DFT results

[PET-MAD-S 1.6 (machine-learned potential)] CdZn₂Se₃ in Cc, monoclinic: cell volume per atom = 24.6 Å3/atom
[PBE0@PBE] Sn₂PtSSe₅, nanosheet, +1.5% biaxial strain in its plane (remark: doubtful): valence band maximum below the vacuum level = 6.71 eV
[PBE] ordered Ga₀.₇₅Al₀.₂₅P in R3m, rhombohedral, at 6 GPa: a-axis lattice constant = 3.808 Å, c = 74.58 Å, D_calc = 3.830 g cm⁻³, average distance from each atom to its closest neighbor = 2.330 Å, shortest Ga nearest-neighbour distance = 2.329 Å, longest Ga–neighbour distance in the first coordination sphere = 2.336 Å
[PBEsol] Hf3SnO8 in P-1: formation energy from the elements = -3.15 eV atom⁻¹
[PBE] Ce₃TiO₈ in P4/mmm, tetragonal: formation energy from the elements = -3.19 eV atom⁻¹
[PBE] PbCdF4 in P4/mmm, +3% uniaxial strain along [110], other dimensions held: conduction-band effective mass = 0.51 m₀
[PET-OMat-S (machine-learned potential)] ordered W₀.₅Mo₀.₅Co₃ in P6̄m2, hexagonal, -1% uniaxial strain along [0001]: E_strained − E_unstrained = 1.491 meV per atom, uniaxial tensile stress (negative in compression) = -4.152 GPa
[PBE] HfZrN₂F₂ in P4̄m2, tetragonal: conduction-band effective mass = 1.28 m₀